Calculated properties

Within r2SCAN, orthorhombic Ru6 Si5 Zn1 [Immm, #71] is found to have an elastic tensor component C11 of 426 GPa, an elastic tensor component C12 of 159 GPa, an elastic tensor component C13 of 232 GPa, an elastic tensor component C22 of 484 GPa, an elastic tensor component C23 of 159 GPa and an elastic tensor component C33 of 423 GPa.

Within HSE06, monoclinic Na1 Np2 Rb3 Te6 [C2/m, #12] is found to have a calculated electronic band gap of 1.67 eV.

Within r2SCAN, tetragonal Fe1 Rh9 Zn2 [P4/mmm, #123] is found to have a net magnetization of 0.40 μB per atom.

Within r2SCAN+rVV10, triclinic C22H32CuF2N4O6 [P-1, #2] is found to have an energy above the hull (EAH) of 185 meV/atom, a cohesive energy Ec of 4.63 eV per atom and a theoretical density of 1.64 g/cc.